Calculated properties

Within HSE06 on r²SCAN geometries, an In atom (bonded to 5 O; 3.66 Å from the defect) at an O vacancy (charge 0; the missing O was bonded to 2 In, 1 Ga and 1 Zn; nearest metals Zn at 1.7 Å, Ga at 1.7 Å, In at 2.6 Å, In at 3.0 Å and In at 3.7 Å) in amorphous indium gallium zinc oxide with an atomic ratio of In:Ga:Zn = 3:2:1 (remark: such values missed their lab check, which had only other elements; a learned potential made the glass) is found to have a quadrupole coupling C_Q of ¹¹⁵In of 142 MHz.
the elementary step SiH2OCH3* + * → SiHOCH3* + H* on NbSi2(10-12) with Si termination was studied in optB88-vdW//rev-vdW-DF2 (remark: the same calculation in rev-vdW-DF2 missed its lab check; the surface itself rearranges), where its activation barrier from the adsorbed reactant equals 0.38 eV.
Ru(acac)2 adsorbed on the Ru(10-15) surface (acac: acetylacetonate) was studied in RPBE//rev-vdW-DF2 (remark: the same calculation in rev-vdW-DF2 missed its lab check), where its formation energy (against Ru(s), CH4(g), H2O(g) and H2(g)) equals 11.66 eV.
A Zn atom (bonded to 4 O; 3.24 Å from the defect) at an O vacancy holding two H (charge +2; as one H on metal and a hydroxyl; the missing O was bonded to 2 In, 1 Ga and 1 Zn; nearest metals In at 1.6 Å, Ga at 2.4 Å, In at 2.5 Å, Zn at 2.8 Å and In at 3.7 Å) in amorphous indium gallium zinc oxide with an atomic ratio of In:Ga:Zn = 4:1:1 was studied in DFT-r2SCAN (remark: not checked against measurements; a learned potential made the glass; without the cell's charged background, about 0.2 eV higher per unit of positive charge; with the core hole its sign may differ), where its initial-state Zn 1s binding-energy shift (relative to its element's mean in the defect-free film) equals 0.09 eV and its initial-state Zn 1s binding-energy shift (relative to the same atom without the defect) equals 0.10 eV.
Within HSE06 on r²SCAN geometries, a Zn atom (neighbours O at 1.89, 1.90 and 1.91 Å; nearest metal In at 3.15 Å; 2.27 Å from the defect) at an O vacancy (charge +1; the missing O was bonded to 2 In, 1 Ga and 1 Zn; nearest metals In at 2.1 Å, Zn at 2.3 Å, In at 2.6 Å, In at 3.2 Å and Ga at 3.2 Å) in amorphous indium gallium zinc oxide with an atomic ratio of In:Ga:Zn = 5:1:3 (remark: not checked against measurements; a learned potential made the glass; it may ionize in a larger cell; the isotropic part lacks core polarization; this form is never the stable one in HSE06) is found to have an isotropic ⁶⁷Zn hyperfine coupling of 27.5 MHz, a principal ⁶⁷Zn hyperfine value (smallest in size) of 23.8 MHz, a principal ⁶⁷Zn hyperfine value (middle in size) of 24.4 MHz and a principal ⁶⁷Zn hyperfine value (largest in size) of 34.2 MHz.
The band of the Si-O stretch of OH bonded to Mo and Si (mixed with the motion of the slab's own bonds; one mode per cell) at the reacting site after the step Mo(CO)6 → Mo(CO)5* + CO on α-cristobalite SiO2(101) with 4.9 single silanols per nm² (1.6 nm² cell) was studied in DFT-PBEsol (remark: not checked against measurements; the product may have lower forms), where its infrared intensity (per cell, field normal to the surface) equals 140 km/mol.
one CH4 molecule on free-standing monolayer h-BN with a ten-atom hole (two fused rings) whose 8 rim atoms each carry one H (the relaxed defect's two sides differ, and one is called the upper) was studied in transition-state theory on r²SCAN+rVV10 (remark: not checked against measurements; rough, by a factor of ten or more; no tunnelling), where its log10 of the rate of crossing the barrier through the sheet in s⁻¹ (per opening, from the gas at 1 bar, 25 °C) equals -1.0, its log10 of the prefactor for crossing the barrier through the sheet in s⁻¹ (per opening, from the gas at 1 bar, 25 °C) equals 5.1, its log10 of the rate of crossing the barrier through the sheet in s⁻¹ (per opening, from the gas at 1 bar, 400 °C) equals 3.3 and its log10 of the prefactor for crossing the barrier through the sheet in s⁻¹ (per opening, from the gas at 1 bar, 400 °C) equals 5.9.
gaseous RuI(CO)2⁺ (singlet, cation of: dicarbonyliodoruthenium) was studied in ωB97X-D3(BJ), where its zero-point energy equals 0.492 eV, its lowest harmonic wavenumber equals 71 cm-1 and its highest harmonic wavenumber equals 2263 cm-1.
The reaction Hf(OtBu)4 → Hf(OtBu)3* + OtBu* (Hf(OtBu)4 = tetrakis(tert-butoxo)hafnium) at a full inhibitor layer of butanethiol (bound by BuSH → C4H9* + S* + ½ H2; 2.7 per nm²), less one molecule per cell, on clean W(110) surface (lateral cell area: 1.48 nm²) was studied in rev-vdW-DF2//r²SCAN+rVV10 (remark: not checked against measurements; from a constrained structure, not a true saddle; the inhibitors move aside, over an unknown barrier), where its transition-state energy (relative to the separated reactants) equals 0.37 eV, its activation barrier (from the adsorbed state) equals 1.41 eV and its shift of the transition-state energy by the inhibitor (inhibited less uninhibited surface, each at its best site) equals 2.61 eV.
A gain peak (mostly the bend of NH bonded to two Si) in the infrared difference spectrum (after less before, reacting groups only, field normal to the surface, 20 cm-1 line width) of the step N-H* + MoCl5 → N-MoCl4* + HCl on NH2/NH-terminated β-Si3N4(0001) (6.0 NH2 nm⁻², 6.0 NH nm⁻²) (lateral cell size 1.5 nm²) was studied in r²SCAN+rVV10 (remark: not checked against measurements; the product may have lower forms), where its infrared intensity gained (per cell, as that of one line of the same height) equals 20 km/mol.
Within PBE0-D3(BJ)//ωB97X-D3(BJ), dissociative electron capture by gaseous BF2(NH2) to give BF(NH2) + F⁻ (remark: not checked against measurements) is found to have a thermochemical threshold energy at 0 K of 3.88 eV.
the gas-phase dissociation HfCl4(NCMe) → HfCl4 + MeCN (NCMe: acetonitrile) was studied in B2GP-PLYP-D3(BJ)//ωB97X-D3(BJ) (remark: not checked against measurements), where its bond dissociation energy at 0 K equals 0.80 eV.
surface-bound CH2CH on IrSi (011) in the b < a < c axis setting, Si-terminated was studied in rev-vdW-DF2, where its shortest bond from adsorbate C to surface Si equals 1.86 Å, its shortest bond from adsorbate C to surface Ir equals 2.21 Å, its C-H bond length within the adsorbate equals 1.10 Å and its C-C bond length within the adsorbate equals 1.53 Å.
Within DFT-PBEsol, a H substitutional in diamond-cubic Ge (Fd-3m, No. 227) (q = -3, H displaced from the lattice site on relaxation, similar to a vacancy–interstitial complex) (remark: rough, as its electronic state depends on the k-points; the host's gap nearly or wholly closes in this functional; rough, as an atom is too loosely held to be harmonic; sensitive to a small gap between the defect's levels) is found to have a stretching force constant between H and Ge (the nearest Ge among the neighbors of H and of its starting site) of 12.0 eV/Å² and a stretching force constant between H and Ge (the 2nd to 4th nearest Ge among the neighbors of H and of its starting site) of 0.1 eV/Å².
the Ge(SiH3)⁻ + SiH3 channel of dissociative attachment to Ge(SiH3)2 in the gas phase was studied in ωB97M-V//ωB97X-D3(BJ) (remark: not checked against measurements), where its thermochemical threshold energy at 0 K equals 0.93 eV.
zinc blende GaN with Zn on 12.5% of the cation sites and Mo on 4.17% of the cation sites (stress-free, one quasi-random Ga40Zn6Mo2N48 cell) was studied in DFT-r2SCAN (remark: not checked against measurements), where its lattice constant a equals 4.527 Å.
Sb_Ga at the (0001) I2 stacking fault in GaN (P6_3mc, No. 186) (charge state 0) was studied in DFT-r2SCAN (remark: not checked against measurements; a lower structure may be missing), where its segregation energy (on the site nearest the fault plane, negative if bound) equals -0.064 eV, its segregation energy (on the lowest site near the fault, negative if bound) equals -0.069 eV and its change in the fault energy per 1% of sites (estimated for a dilute random solution) equals -1.4 mJ/m².
He at a vacancy trap on the Si sublattice of Si2Ti (Fddd, No. 70) was studied in r²SCAN+rVV10 on rescaled r²SCAN geometries (remark: not checked against measurements), where its log10 of the vacancies per host atom needed to trap half of the He (100 °C) equals -36.9, its log10 of the vacancies per host atom needed to trap half of the He (400 °C) equals -20.5 and its log10 of the vacancies per host atom needed to trap half of the He (800 °C) equals -12.9.
Within HSE06 on r²SCAN geometries, a Zn atom (bonded to 4 O; 3.61 Å from the defect) at an O vacancy holding one H (charge -1; as H on metal; the missing O was bonded to 1 In, 1 Ga and 1 Zn; nearest metals In at 1.8 Å, Zn at 1.9 Å, Ga at 2.1 Å, In at 2.7 Å and In at 3.5 Å) in amorphous InGaZnO4 (remark: such values missed their lab check; a learned potential made the glass; it may ionize in a larger cell; metals trap two of the electrons, and in HSE06 such forms are almost never as stable as charge +1) is found to have a quadrupole coupling C_Q of ⁶⁷Zn of 20.5 MHz.
An In atom (bonded to 6 O at 2.05 to 2.38 Å; 3.5 Å into the amorphous InGaZnO4 from the interface) in a stack of a-Al2O3 on a-InGaZnO4 was studied in PBEsol ΔSCF on HSE06 geometries (remark: atoms' shifts narrowly missed their lab check; one small model of the interface), where its core-level In 3d binding-energy shift (relative to the mean line inside the amorphous InGaZnO4) equals -0.07 eV, its initial-state part of the In 3d shift (relative to the mean line inside the amorphous InGaZnO4) equals -0.14 eV and its final-state (screening) part of the In 3d shift (relative to the mean line inside the amorphous InGaZnO4) equals 0.07 eV.
Within r²SCAN+rVV10, wurtzite AlN alloyed with Gd at 8.33% of the cation sites ((0001) film, -2% biaxial strain, one Al44Gd4N48 SQS) is found to have a density of 4.041 g/cm³, an effective polar phonon frequency (perpendicular to c) of 658 cm-1 and an effective polar phonon frequency (along c) of 594 cm-1.
Within PBE0-D3(BJ)/SMD//B3LYP-D4 with no outer waters, the aqueous-phase complexation reaction Ti(OH)4(H2O)2 + C6H13NO4 ⇌ Ti(C6H11NO4)(OH)2 + 4 H2O (ligand, in any protonation state: bicinate) (remark: not checked against measurements, and ωB97M-V/SMD's mean absolute error on binding constants is 8.1 log units) is found to have a log10 of the equilibrium constant at 25 °C of 14.3.
Within r²SCAN + T-matrix and Boltzmann transport, a substitutional P impurity at the N site in wurtzite AlN (defect charge +1, spin moment 1 μB, 1×10²⁰ defects per cm³, phonon-electron scattering not included) (remark: this method missed its lab check on dopants that give free carriers; leaves out scattering by the defect's spin or reorientation) is found to have a mean phonon-defect scattering rate from the mass change alone (2 THz) of 0.046 ns⁻¹, a mean phonon-defect scattering rate from the mass change alone (3 THz) of 0.25 ns⁻¹, a mean phonon-defect scattering rate from the mass change alone (4 THz) of 0.88 ns⁻¹, a mean phonon-defect scattering rate from the mass change alone (6 THz) of 6.9 ns⁻¹, a mean phonon-defect scattering rate from the mass change alone (8 THz) of 21 ns⁻¹ and a mean phonon-defect scattering rate from the mass change alone (12 THz) of 13 ns⁻¹.
bromine-assisted abstraction NH3* + Br* → NH2* + HBr* on Mo(110) precovered with 6.2 Br per nm² (simulation cell of 1.12 nm² in the surface plane) was studied in harmonic transition-state theory on RPBE//rev-vdW-DF2 (remark: the barrier may be too high, as the path starts above the reactants' lowest state), where its log10 of the forward rate constant in s⁻¹ (200 °C, per site at unit coverages) equals -6.1, its log10 of the forward rate constant in s⁻¹ (300 °C, per site at unit coverages) equals -2.7, its log10 of the forward rate constant in s⁻¹ (400 °C, per site at unit coverages) equals -0.4 and its log10 of the backward rate constant in s⁻¹ (300 °C, per site at unit coverages) equals 10.5.